alpha-cristobalite SiO2 (space group P43212), (100) surface, 5.0 Å film / DFT (r2SCAN) / electron affinity (EA) 2.3 eV [experimental value: SiO2 (amorphous): electron affinity 0.9 eV (300 K, approximate)]
WMo3 (space group R-3m), (0001) surface, 5.4 Å film / DFT (PBE) / electronic DOS in a window of about ±0.2 eV centered on the Fermi energy 1.187 states/eV per atom
magnesium silicon phosphide (MgSiP2) (space group Pna21, No. 33), (0 1 0) surface plane, thickness t = 8.1 Å / hybrid DFT (HSE06) / electron affinity (EA) 3.8 eV
lanthanum iron silicide LaFeSi (space group P4/nmm, No. 129), (1 0 0) surface plane, thickness t = 10.1 Å / DFT (PBE) (remark: doubtful: it includes the strain energy of another functional's geometry) / surface energy 1.5 J m⁻²
potassium antimonide K4Sb3 (space group Cmcm, No. 63) / DFT (PBE) / average volume per atom 41 Å³/atom
In4SSe3 (space group C2/m, No. 12) / PBEsol+D3 / theoretical minimum direct band gap 0.404 eV
magnesium zinc oxide MgZn2O3 (space group P3m1, No. 156), (11-20) surface plane, thickness t = 9.8 Å / MACE-MPA-0 (machine-learned potential) / surface energy 1.1 J m⁻²
CCsNS, film, in (100) orientation,, ~8 Å thick / PBE+D3(BJ) / valence band maximum below the vacuum level 5.4 eV
zinc telluride (ZnTe), (1 1 0) surface plane, thickness t = 6.4 Å / DFT (PBE) (remark: doubtful: it includes the strain energy of another functional's geometry) / surface energy 0.3 J m⁻² [experimental value: surface energy 0.56 J/m² ((110) face, fracture energy, fracture experiments)]
magnesium zinc oxide Mg7ZnO8 (space group Cmmm, No. 65) / DFT (PBEsol) / theoretical largest eigenvalue gap in the neighborhood of the Fermi level 3.428 eV / theoretical E_LUMO − E_HOMO 3.428 eV
GaAlN2 (space group Pmn21), (100) surface, 7.9 Å film / PET-OMat-S (machine-learned potential) / surface energy 2.0 J m⁻²
cobalt nickel boride CoNi3B2 (space group Fmm2, No. 42) / PET-OMat-S (machine-learned potential) / minimum optical phonon frequency ω_min at the Γ point (imaginary modes negative) 131.9 cm^-1